DFT results

Compound; Space group; Theory; Result; observed
trigonal NbSi2 (niobium disilicide); P3_212; r2SCAN meta-GGA; "unit cell dimension a 4.794 Å; lattice parameter c 6.575 Å"; -
spinel cadmium indate; -; DFT (PBE); unit cell dimension a 9.304 Å; a = 9.167 Å (spinel)